- Al4CuRh in P4/mmm: DFT-PBEsol ΔHf -0.35 eV/atom
- AlInCu2O4 in P312: PBE+D3 (remark: doubtful: it includes the strain energy of another functional's geometry) ΔHf -1.57 eV/atom